DFT results

With r²SCAN, we obtain for the Al₈Mn₄Tb(110) surface (I4/mmm, #139) (top layer 2 Al, then 2 Al and TbMn₂) a vacuum work function of 4.37 eV.
With r2SCAN+rVV10 with HSE06 band edges, we obtain for Li on the Zn site in SnZnSbAs (Cc, #9) (in the growth that favours it most) a formation energy for EF in the middle of the band gap of 0.65 eV.
Calculations on the In vacancy in InCuSeS (Cc, #9) with HSE yield a (+/-) thermodynamic transition level above the valence band edge of 0.07 eV and a (+/-) thermodynamic transition level below the conduction band edge of 0.93 eV.
Calculations on the C₈H₁₆FeN₄Na₂O₄S₂(100) surface (P2₁/c, #14) (top layer H₀.₅O₀.₅ (out of HON), then 0.5 H (out of 2 H), a half layer of Na, 1.5 H (out of 2 H), H₀.₅O₀.₅N (out of HON) and H) with r2SCAN+rVV10 yield an occupied surface-state energy referenced to the valence band top of 0.28 eV and an isotropic surface stress f (tensile positive) of 0.3 N/m.
Calculations on the neutral Bi vacancy in Aurivillius-phase W₂Bi₂O₉ (Pbcn, #60) (Bi-rich) with r²SCAN yield a formation energy of the unrelaxed defect of 9.01 eV and a change in total magnetic moment of 1 μ_B.
Calculations on the Sc₂Se₃(010) surface (C2/m, #12) (top layer ScSe₂, then Sc₂Se₂, from the bulk band edges) with HSE yield a valence band maximum below the vacuum level of 5.57 eV.
Calculations on the Sr vacancy in ordered Ba₀.₇₅Sr₀.₂₅O (Cmmm, #65) with r2SCAN with HSE06 band edges (remark: further charges may be stable) yield a (-/2-) thermodynamic transition level above the valence band edge of 0.92 eV and a (-/2-) thermodynamic transition level below the conduction band edge of 2.47 eV.
Calculations on the O vacancy in B-Nb₂O₅ (site 8f at 0.11 0.45 0.97, in the growth that favours it most) with r2SCAN with HSE06 band edges (remark: further charges may be stable) yield a formation energy at the VBM for charge state +2 of -5.14 eV and a formation energy at the VBM for charge state +1 of -1.70 eV.
With HSE, we obtain for H at an interstitial site in CsSiP₂O₇F (P2₁, #4) a (+/-) thermodynamic transition level above the valence band edge of 4.01 eV and a (+/-) thermodynamic transition level below the conduction band edge of 3.26 eV.
Calculations on a disordered solid solution of (LuₓHo₁₋ₓ)₂Ge₂O₇ (x = 0.75) (P4₁2₁2, #92) with r²SCAN yield an energy of mixing of 0.2 meV/atom, a ΔH_mix/[x(1 − x)] of 0.006 eV per shared site, a D_calc of 7.18 g/cm³ and a V/V_Vegard − 1 of 0.0 %.
Calculations on the GaAg₂BS₄(101) surface (I4̄, #82) (top layer S, then B, from the bulk band edges) with r²SCAN yield a conduction band minimum below the vacuum level of 4.02 eV.
Calculations on the wurtz-stannite ZnCu₂SiS₄(230) surface (top layer a half layer of ZnCu2SiS4, then ZnCu2SiS4, from the bulk band edges) with r²SCAN yield a conduction band minimum below the vacuum level of 3.38 eV.
Calculations on C4H6FKN2O6S (P-1) with HSE yield a computed single-layer band gap of 5.85 eV.
With r2SCAN with HSE06 band edges, we obtain for Mn on the Ge site in AlTlGeS₃ (P2₁/m, #11) (remark: further charges may be stable) a ZPL energy for hole capture by the -2 charge state of 0.71 eV, a structural relaxation energy after a defect of charge -2 captures a hole of 0.35 eV, a mean energy of the phonons coupled to hole capture by a centre of charge -2 of 19 meV, a lower-bound estimate of the Huang–Rhys parameter S for hole trapping in charge state -2 of 18.4, a classical barrier height Eb for nonradiative h⁺ capture at q = -2 of 0.09 eV and an Eem (radiative h⁺ capture, initial charge -2) of 0.36 eV.
With r²SCAN, we obtain for a complex of N on the O site and F on the O site in m-ZrO₂ a (3+/0) thermodynamic transition level above the valence band edge of 0.88 eV.
Calculations on vacancy-mediated H self-diffusion in rock salt NaH (1+ charge state) with HSE yield a migration energy for a nearest-neighbour jump of 3.39 Å of 0.48 eV.
Calculations on the Mn₂CaSrO₆(010) surface (Pmc2₁, #26) (top layer 2 O, then O, from the bulk band edges) with HSE yield a conduction band minimum below the vacuum level of 4.65 eV.
Calculations on the SiO₂(112̄) surface (C2/c, #15) (top layer O, then O, from the bulk band edges) with HSE yield a valence band maximum below the vacuum level of 9.51 eV. In the lab, SiO2 (amorphous) shows an ionisation energy of 9.4 eV.
Calculations on the CrB-type CoY(010) surface (Cmcm, #63) (top layer Y, then Co) with r²SCAN yield an atom-projected moment m of the Co atoms closest to the surface of 1.54 μ_B.
Calculations on the Ga₂Rh₃Sc(0001) surface (P3̄m1, #164) (top layer Rh, then Ga) with r²SCAN yield a vacuum work function of 4.63 eV.
With r²SCAN, we obtain for the Sr₂PtO₈H₈(010) surface (P2₁/c, #14) (top layer H, then O) an isotropic surface stress f (tensile positive) of 0.7 N/m.
With r²SCAN, we obtain for the (010) surface of Ag2TeO3 (P21/c) (ending in O over Ag) a specific surface energy of 0.38 J m-2.
With r2SCAN with HSE06 band edges, we obtain for N on O's site in In2TeO6 (P321) (site 6g at 0.09 0.21 0.22) a ZPL energy for hole capture by the -1 charge state of 2.53 eV, a structural relaxation energy after a defect of charge -1 captures a hole of 1.08 eV, a mean energy of the phonons coupled to hole capture by a centre of charge -1 of 49 meV, a lower-bound estimate of the Huang–Rhys parameter S for hole trapping in charge state -1 of 21.9, a classical barrier height Eb for nonradiative h⁺ capture at q = -1 of 0.48 eV and an Eem (radiative h⁺ capture, initial charge -1) of 1.45 eV.
Calculations on a complex of Y on the Zr site and La on the Zr site in ordered Hf₀.₅Zr₀.₅O₂ (Pc, #7) (an ordered alloy) with HSE yield a defect magnetic moment μ in the q = 0 state of 0 μ_B and a defect magnetic moment μ in the q = -2 state of 0 μ_B.
Calculations on a disordered solid solution of GaₓB₁₋ₓN (x = 0.75) (P6₃mc, #186) with HSE yield a computed electronic band gap Eg with SOC included of 3.63 eV.
Calculations on the Sc₁₀Ge₆C(101̄0) surface (P3̄1m, #162) (top layer 2 Ge, then 2 Sc) with r²SCAN yield a specific surface energy of 1.51 J m-2.
With r2SCAN+rVV10, we obtain for the cubic BaCl₂(110) surface (top layer a half layer of BaCl₂, then BaCl₂) an occupied surface-state energy referenced to the valence band top of 0.18 eV and an isotropic surface stress f (tensile positive) of 0.4 N/m.
With r²SCAN, we obtain for beta-AlCaF₅ an energy above hull (E_hull) of 7 meV/atom, a cohesive energy Ec of 5.46 eV/atom and a D_calc of 2.99 g/cm³.
With RPA+ on HSE06's orbitals, we obtain for vacancy-assisted diffusion of substitutional Zr on Al sites in wurtzite AlN (2- charge state) (remark: this method missed its lab check) a ΔEm for three-dimensional migration of 3.06 eV.
Calculations on a complex of the Ga vacancy and Ti on the Ga site in β-Ga₂O₃ with r²SCAN yield a (+/0) thermodynamic transition level above the valence band edge of -0.08 eV and a (0/2-) thermodynamic transition level above the valence band edge of 0.87 eV.
Calculations on the ordered TaSe₁.₅S₀.₅(0001) surface (P6̄m2, #187) (top layer Se, then Ta, Se and S) with r2SCAN+rVV10 yield a vacuum work function of 5.51 eV.
Calculations on the hexagonal PuH₃(101̄1) surface (P6₃/mmc, #194) (top layer H, then 2 H, from the bulk band edges) with HSE yield a valence band maximum below the vacuum level of 5.10 eV.